At the rev-vdW-DF2 level, atomic O on the stepped Ru(10-15) surface (O areal density 1.0 nm⁻², minimum-energy site) shows a largest atomic displacement in the host lattice of 0.09 Å and an energy cost of distorting the host lattice of 0.15 eV.
According to rev-vdW-DF2, the transition state for diffusion of H into the Ru/Si-terminated CsCl-type RuSi(110) surface (H overlayer of areal density 9.6 nm⁻² (7 atoms per cell), most weakly held atom between its optimal sites on the surface and no more than 2.15 Å beneath it, remainder left adsorbed) has a max. host atom displacement (combined effect of all H in the cell) of 0.48 Å and a total strain energy of the substrate in the simulation cell, arising from all its H atoms of 0.76 eV.
At the rev-vdW-DF2 level, interstitial carbon just below the rhodium (100) surface (energetically most favourable site 2.15–4.3 Å into the slab, at 1.7 C atoms per square nanometre) shows a largest atomic displacement in the host lattice of 0.17 Å and an energy cost of distorting the host lattice of 0.59 eV.
According to rev-vdW-DF2, subsurface interstitial H under the Ir(111) surface (1.7 H atoms/nm², most stable site up to 2.15 Å deep) has a largest atomic displacement in the host lattice of 0.35 Å and an energy cost of distorting the host lattice of 0.64 eV.